First-principles data

Q: What does MACE-MPA-0 (machine-learned potential) give for In5As2P2Sb (space group P1) (P1 order with 56% unlike pairs)?
A: The energy of formation is -0.21 eV/atom.

Q: What does PET-OMat-S (machine-learned potential) give for GaFeLa₂C (space group #123)?
A: The energy of formation is -0.29 eV/atom.

Q: What does rev-vdW-DF2 give for Bi2S2Se (space group R3m)?
A: The energy of formation is -0.45 eV/atom.

Task: estimate the PBEsol result for ScGdP₂ (space group #166).
Answer: energy of formation -1.57 eV/atom

Q: What does vdW-DF2 give for Al₂Ga₂Sc₃N₇ (space group #160) (remark: doubtful: it includes the strain energy of another functional's geometry)?
A: The energy of formation is -1.08 eV/atom.

Task: estimate the PET-MAD-S 1.6 (machine-learned potential) result for HfZrGa2 (space group C2).
Answer: energy of formation -0.66 eV/atom

Q: What does PET-OMat-S (machine-learned potential) give for Au₃AgPd₄Mo₄ (space group #5)?
A: The energy of formation is 0.09 eV/atom.

Q: What does MACE-MPA-0 (machine-learned potential) give for GaIn₂Sc₄N₇ (space group #107)?
A: The energy of formation is -1.01 eV/atom.

Q: What does HSE06 give for Mo2Se (space group P-3m1) (remark: doubtful: it includes the strain energy of another functional's geometry)?
A: The energy of formation is 0.28 eV/atom.

Experiment gives Pd3Si (Pnma) a formation enthalpy of -253 kJ/mol (298 K).
Q: What does RPA@PBEsol give for Pd₃Si (space group #221) (remark: doubtful: it includes the strain energy of another functional's geometry)?
A: The energy of formation is -0.43 eV/atom.

Task: estimate the LDA result for GaB₃NP₃ (space group #6) (remark: doubtful: it includes the strain energy of another functional's geometry).
Answer: energy of formation -0.11 eV/atom

Q: What does OFR2 give for Pt5Cu (space group P4/mmm)?
A: The energy of formation is -0.05 eV/atom.